First-principles data

Tm₄PtAl (F4̄3m) by anisotropic Eliashberg theory in r2SCAN -> superconducting temperature by anisotropic Eliashberg theory in r2SCAN 1.7 K
Ca₂AlTaN₄ (213) (I4̄) by DFT-r2SCAN (remark: perhaps lowered by a distortion) -> surface energy 1.70 J/m²
orthorhombic MnAl₆ by DFT-r2SCAN -> largest atomic moment 1.63 μB, magnetisation 0.00 T, size of the spin polarisation at Fermi level 0.00 %
MgSn2O5 (P-1), wavelength: 266, thickness: 1000, diameter: 30, bias: 2, gap: HSE06, bands: semilocal by AMSET (on r2SCAN's bands) -> mobility of electrons in the photodiode 165.8 cm²/(V s), mobility of holes in the photodiode 2.9 cm²/(V s)